Computed values

Task: estimate the r2SCAN+rVV10 result for a Pm-3n Nb<sub>3</sub>Te (110)/P-31m Ta<sub>2</sub>N (10-10) junction.
Answer: W<sub>sep</sub> 5.04 J m-2, closest atomic contact across the interface 2.09 angstrom and Φ(film) − Φ(substrate) -0.68 eV

Task: estimate the r2SCAN+rVV10 result for an I4/mcm Nb<sub>5</sub>Si<sub>3</sub> (110)/Pnma Ru<sub>2</sub>Si (010) junction.
Answer: W<sub>sep</sub> 4.69 J m-2, closest atomic contact across the interface 2.35 angstrom and Φ(film) − Φ(substrate) -0.86 eV